{"formula": "4H-silicon carbide", "case": "S–C complex (S_C–Cᵢ), at the h site of C, total magnetic moment 0 μ_B for q = +2 and 1 μ_B for q = +1", "xc": "HISS", "remark": "it has rearranged away from the named sites; the pair isn't bound at some charges; such values missed their lab check", "relaxation energy (charge +2, from the geometry of charge +1) [eV]": 1.04, "Huang Rhys factor (charge +2, from the geometry of charge +1)": 22, "effective phonon energy (charge +2, along the +2/+1 configuration coordinate) [meV]": 45, "relaxation energy (charge +1, from the geometry of charge +2) [eV]": 0.59, "Huang Rhys factor (charge +1, from the geometry of charge +2)": 9.2, "effective phonon energy (charge +1, along the +2/+1 configuration coordinate) [meV]": 59}